a learned potential, on slabs that it relaxed and DFT didn't run on In2Ir5GeB2 (P4/mbm) finished: area-weighted surface energy of the Wulff shape (MLIP-relaxed slabs, no DFT relaxation) = 1.45 J/m^2, Wulff area fraction of the main facet family from slabs relaxed with a machine-learning potential but not with DFT = 30 %, flatness of the equilibrium crystal shape from slabs relaxed with a machine-learning potential rather than DFT = 1, elongation of the Wulff construction from slabs optimized with a machine learning interatomic potential but not with DFT = 1, ECS sphericity from MLFF-relaxed slabs without DFT relaxation = 0.96
a learned potential, on slabs that it relaxed and DFT didn't run on Lu2CaCF4 (R-3m) finished: area-weighted surface energy of the Wulff shape (MLIP-relaxed slabs, no DFT relaxation) = 0.65 J/m^2, Wulff area fraction of the main facet family from slabs relaxed with a machine-learning potential but not with DFT = 50 %, flatness of the equilibrium crystal shape from slabs relaxed with a machine-learning potential rather than DFT = 2.25, elongation of the Wulff construction from slabs optimized with a machine learning interatomic potential but not with DFT = 1, ECS sphericity from MLFF-relaxed slabs without DFT relaxation = 0.76
a learned potential, on slabs that it relaxed and DFT didn't run on Sc2CuPTe2 (R3m) finished: area-weighted surface energy of the Wulff shape (MLIP-relaxed slabs, no DFT relaxation) = 0.55 J/m^2, Wulff area fraction of the main facet family from slabs relaxed with a machine-learning potential but not with DFT = 39 %, flatness of the equilibrium crystal shape from slabs relaxed with a machine-learning potential rather than DFT = 1.33, elongation of the Wulff construction from slabs optimized with a machine learning interatomic potential but not with DFT = 1, ECS sphericity from MLFF-relaxed slabs without DFT relaxation = 0.88
a learned potential, on slabs that it relaxed and DFT didn't run on SnZr2PdTe2 (P-4m2) finished: area-weighted surface energy of the Wulff shape (MLIP-relaxed slabs, no DFT relaxation) = 0.92 J/m^2, Wulff area fraction of the main facet family from slabs relaxed with a machine-learning potential but not with DFT = 39 %, flatness of the equilibrium crystal shape from slabs relaxed with a machine-learning potential rather than DFT = 1.56, elongation of the Wulff construction from slabs optimized with a machine learning interatomic potential but not with DFT = 1, ECS sphericity from MLFF-relaxed slabs without DFT relaxation = 0.88
a learned potential, on slabs that it relaxed and DFT didn't run on AlNdTeO6 (P312) finished: area-weighted surface energy of the Wulff shape (MLIP-relaxed slabs, no DFT relaxation) = 1.52 J/m^2, Wulff area fraction of the main facet family from slabs relaxed with a machine-learning potential but not with DFT = 37 %, flatness of the equilibrium crystal shape from slabs relaxed with a machine-learning potential rather than DFT = 1.01, elongation of the Wulff construction from slabs optimized with a machine learning interatomic potential but not with DFT = 1, ECS sphericity from MLFF-relaxed slabs without DFT relaxation = 0.94
a learned potential, on slabs that it relaxed and DFT didn't run on AlTmO3 (P63/mmc) finished: area-weighted surface energy of the Wulff shape (MLIP-relaxed slabs, no DFT relaxation) = 1.28 J/m^2, Wulff area fraction of the main facet family from slabs relaxed with a machine-learning potential but not with DFT = 62 %, flatness of the equilibrium crystal shape from slabs relaxed with a machine-learning potential rather than DFT = 1, elongation of the Wulff construction from slabs optimized with a machine learning interatomic potential but not with DFT = 1.89, ECS sphericity from MLFF-relaxed slabs without DFT relaxation = 0.88
a learned potential, on slabs that it relaxed and DFT didn't run on rhombohedral tetraaluminium tricarbide finished: area-weighted surface energy of the Wulff shape (MLIP-relaxed slabs, no DFT relaxation) = 1.61 J/m^2, Wulff area fraction of the main facet family from slabs relaxed with a machine-learning potential but not with DFT = 60 %, flatness of the equilibrium crystal shape from slabs relaxed with a machine-learning potential rather than DFT = 1.26, elongation of the Wulff construction from slabs optimized with a machine learning interatomic potential but not with DFT = 1, ECS sphericity from MLFF-relaxed slabs without DFT relaxation = 0.84
a learned potential, on slabs that it relaxed and DFT didn't run on BaCu2S2 (I4/mmm) finished: area-weighted surface energy of the Wulff shape (MLIP-relaxed slabs, no DFT relaxation) = 0.64 J/m^2, Wulff area fraction of the main facet family from slabs relaxed with a machine-learning potential but not with DFT = 56 %, flatness of the equilibrium crystal shape from slabs relaxed with a machine-learning potential rather than DFT = 1.06, elongation of the Wulff construction from slabs optimized with a machine learning interatomic potential but not with DFT = 1, ECS sphericity from MLFF-relaxed slabs without DFT relaxation = 0.93
a learned potential, on slabs that it relaxed and DFT didn't run on CaMgF4 (C2/c) finished: area-weighted surface energy of the Wulff shape (MLIP-relaxed slabs, no DFT relaxation) = 0.63 J/m^2, Wulff area fraction of the main facet family from slabs relaxed with a machine-learning potential but not with DFT = 45 %, flatness of the equilibrium crystal shape from slabs relaxed with a machine-learning potential rather than DFT = 1.02, elongation of the Wulff construction from slabs optimized with a machine learning interatomic potential but not with DFT = 1.24, ECS sphericity from MLFF-relaxed slabs without DFT relaxation = 0.90
a learned potential, on slabs that it relaxed and DFT didn't run on LaTi3SnSb3 (Fmmm) finished: area-weighted surface energy of the Wulff shape (MLIP-relaxed slabs, no DFT relaxation) = 1.04 J/m^2, Wulff area fraction of the main facet family from slabs relaxed with a machine-learning potential but not with DFT = 45 %, flatness of the equilibrium crystal shape from slabs relaxed with a machine-learning potential rather than DFT = 1.91, elongation of the Wulff construction from slabs optimized with a machine learning interatomic potential but not with DFT = 1.01, ECS sphericity from MLFF-relaxed slabs without DFT relaxation = 0.87
a learned potential, on slabs that it relaxed and DFT didn't run on LuSF (R-3m) finished: area-weighted surface energy of the Wulff shape (MLIP-relaxed slabs, no DFT relaxation) = 0.82 J/m^2, Wulff area fraction of the main facet family from slabs relaxed with a machine-learning potential but not with DFT = 70 %, flatness of the equilibrium crystal shape from slabs relaxed with a machine-learning potential rather than DFT = 1, elongation of the Wulff construction from slabs optimized with a machine learning interatomic potential but not with DFT = 1.32, ECS sphericity from MLFF-relaxed slabs without DFT relaxation = 0.88
a learned potential, on slabs that it relaxed and DFT didn't run on europic fluoride (P63/mmc) finished: area-weighted surface energy of the Wulff shape (MLIP-relaxed slabs, no DFT relaxation) = 0.82 J/m^2, Wulff area fraction of the main facet family from slabs relaxed with a machine-learning potential but not with DFT = 34 %, flatness of the equilibrium crystal shape from slabs relaxed with a machine-learning potential rather than DFT = 1, elongation of the Wulff construction from slabs optimized with a machine learning interatomic potential but not with DFT = 1.19, ECS sphericity from MLFF-relaxed slabs without DFT relaxation = 0.96
a learned potential, on slabs that it relaxed and DFT didn't run on sodium cuprate(III) (C2/m) finished: area-weighted surface energy of the Wulff shape (MLIP-relaxed slabs, no DFT relaxation) = 0.69 J/m^2, Wulff area fraction of the main facet family from slabs relaxed with a machine-learning potential but not with DFT = 45 %, flatness of the equilibrium crystal shape from slabs relaxed with a machine-learning potential rather than DFT = 2.35, elongation of the Wulff construction from slabs optimized with a machine learning interatomic potential but not with DFT = 1.26, ECS sphericity from MLFF-relaxed slabs without DFT relaxation = 0.77
a learned potential, on slabs that it relaxed and DFT didn't run on Cd2Ti2O (P-3m1), face: (0 0 1) finished: area-weighted surface energy of the Wulff shape (MLIP-relaxed slabs, no DFT relaxation) = 1.24 J/m^2, Wulff area fraction of the main facet family from slabs relaxed with a machine-learning potential but not with DFT = 27 %, flatness of the equilibrium crystal shape from slabs relaxed with a machine-learning potential rather than DFT = 1.18, elongation of the Wulff construction from slabs optimized with a machine learning interatomic potential but not with DFT = 1, ECS sphericity from MLFF-relaxed slabs without DFT relaxation = 0.90, A({001})/A_total in the Wulff construction (slabs relaxed by MLIP only, not DFT) = 27 %
a learned potential, on slabs that it relaxed and DFT didn't run on NdNi2As2 (I4/mmm), face: (0 0 1) finished: area-weighted surface energy of the Wulff shape (MLIP-relaxed slabs, no DFT relaxation) = 1.09 J/m^2, Wulff area fraction of the main facet family from slabs relaxed with a machine-learning potential but not with DFT = 76 %, flatness of the equilibrium crystal shape from slabs relaxed with a machine-learning potential rather than DFT = 1.54, elongation of the Wulff construction from slabs optimized with a machine learning interatomic potential but not with DFT = 1, ECS sphericity from MLFF-relaxed slabs without DFT relaxation = 0.87, A({001})/A_total in the Wulff construction (slabs relaxed by MLIP only, not DFT) = 0.0 %
a learned potential, on slabs that it relaxed and DFT didn't run on Ca3NdNi4 (R-3m) finished: area-weighted surface energy of the Wulff shape (MLIP-relaxed slabs, no DFT relaxation) = 0.77 J/m^2, Wulff area fraction of the main facet family from slabs relaxed with a machine-learning potential but not with DFT = 45 %, flatness of the equilibrium crystal shape from slabs relaxed with a machine-learning potential rather than DFT = 2.14, elongation of the Wulff construction from slabs optimized with a machine learning interatomic potential but not with DFT = 1, ECS sphericity from MLFF-relaxed slabs without DFT relaxation = 0.86
a learned potential, on slabs that it relaxed and DFT didn't run on TbAl2Si2 (P-3m1) finished: area-weighted surface energy of the Wulff shape (MLIP-relaxed slabs, no DFT relaxation) = 1.10 J/m^2, Wulff area fraction of the main facet family from slabs relaxed with a machine-learning potential but not with DFT = 33 %, flatness of the equilibrium crystal shape from slabs relaxed with a machine-learning potential rather than DFT = 1.15, elongation of the Wulff construction from slabs optimized with a machine learning interatomic potential but not with DFT = 1, ECS sphericity from MLFF-relaxed slabs without DFT relaxation = 0.93
a learned potential, on slabs that it relaxed and DFT didn't run on ZnSrF4 (I41/amd) finished: area-weighted surface energy of the Wulff shape (MLIP-relaxed slabs, no DFT relaxation) = 0.47 J/m^2, Wulff area fraction of the main facet family from slabs relaxed with a machine-learning potential but not with DFT = 64 %, flatness of the equilibrium crystal shape from slabs relaxed with a machine-learning potential rather than DFT = 1, elongation of the Wulff construction from slabs optimized with a machine learning interatomic potential but not with DFT = 1.7, ECS sphericity from MLFF-relaxed slabs without DFT relaxation = 0.86
a learned potential, on slabs that it relaxed and DFT didn't run on monoclinic copper difluoride (P21/c) finished: area-weighted surface energy of the Wulff shape (MLIP-relaxed slabs, no DFT relaxation) = 0.52 J/m^2, Wulff area fraction of the main facet family from slabs relaxed with a machine-learning potential but not with DFT = 41 %, flatness of the equilibrium crystal shape from slabs relaxed with a machine-learning potential rather than DFT = 1.82, elongation of the Wulff construction from slabs optimized with a machine learning interatomic potential but not with DFT = 1.05, ECS sphericity from MLFF-relaxed slabs without DFT relaxation = 0.84
a learned potential, on slabs that it relaxed and DFT didn't run on IrMnCa2Si2 (P4/nmm) finished: area-weighted surface energy of the Wulff shape (MLIP-relaxed slabs, no DFT relaxation) = 1.01 J/m^2, Wulff area fraction of the main facet family from slabs relaxed with a machine-learning potential but not with DFT = 44 %, flatness of the equilibrium crystal shape from slabs relaxed with a machine-learning potential rather than DFT = 1.91, elongation of the Wulff construction from slabs optimized with a machine learning interatomic potential but not with DFT = 1, ECS sphericity from MLFF-relaxed slabs without DFT relaxation = 0.86
a learned potential, on slabs that it relaxed and DFT didn't run on CaFe2O4-type Er2BaO4 finished: area-weighted surface energy of the Wulff shape (MLIP-relaxed slabs, no DFT relaxation) = 1.25 J/m^2, Wulff area fraction of the main facet family from slabs relaxed with a machine-learning potential but not with DFT = 31 %, flatness of the equilibrium crystal shape from slabs relaxed with a machine-learning potential rather than DFT = 1.1, elongation of the Wulff construction from slabs optimized with a machine learning interatomic potential but not with DFT = 1.01, ECS sphericity from MLFF-relaxed slabs without DFT relaxation = 0.94
a learned potential, on slabs that it relaxed and DFT didn't run on Sr2BaSiO5 (I4/mcm) finished: area-weighted surface energy of the Wulff shape (MLIP-relaxed slabs, no DFT relaxation) = 1.17 J/m^2, Wulff area fraction of the main facet family from slabs relaxed with a machine-learning potential but not with DFT = 48 %, flatness of the equilibrium crystal shape from slabs relaxed with a machine-learning potential rather than DFT = 1, elongation of the Wulff construction from slabs optimized with a machine learning interatomic potential but not with DFT = 1.09, ECS sphericity from MLFF-relaxed slabs without DFT relaxation = 0.94
a learned potential, on slabs that it relaxed and DFT didn't run on ZrHf2TlS6 (P-62m) finished: area-weighted surface energy of the Wulff shape (MLIP-relaxed slabs, no DFT relaxation) = 0.27 J/m^2, Wulff area fraction of the main facet family from slabs relaxed with a machine-learning potential but not with DFT = 75 %, flatness of the equilibrium crystal shape from slabs relaxed with a machine-learning potential rather than DFT = 5.8, elongation of the Wulff construction from slabs optimized with a machine learning interatomic potential but not with DFT = 1, ECS sphericity from MLFF-relaxed slabs without DFT relaxation = 0.58
a learned potential, on slabs that it relaxed and DFT didn't run on MnGdSi (P4/nmm) finished: area-weighted surface energy of the Wulff shape (MLIP-relaxed slabs, no DFT relaxation) = 1.42 J/m^2, Wulff area fraction of the main facet family from slabs relaxed with a machine-learning potential but not with DFT = 32 %, flatness of the equilibrium crystal shape from slabs relaxed with a machine-learning potential rather than DFT = 1.46, elongation of the Wulff construction from slabs optimized with a machine learning interatomic potential but not with DFT = 1, ECS sphericity from MLFF-relaxed slabs without DFT relaxation = 0.91